With r2SCAN meta-GGA, we obtain for Mg3Zn16AlO(OH)20F19 [P1, no. 1] an E_hull (compound itself excluded from the hull) of 15 meV/atom.

With r2SCAN+rVV10, we obtain for Al7O2 [P-3m1, no. 164] an E_hull (compound itself excluded from the hull) of 98 meV/atom and an electronic DOS g(EF) of 0.27 per eV per atom.

With r2SCAN meta-GGA, we obtain for KTl3UO5 [Cm, no. 8] an E_hull (compound itself excluded from the hull) of 30 meV/atom.

With r2SCAN meta-GGA, we obtain for La12AlGe8Si3 [Amm2, no. 38] an E_hull (compound itself excluded from the hull) of 43 meV/atom and an electronic DOS g(EF) of 0.48 per eV per atom.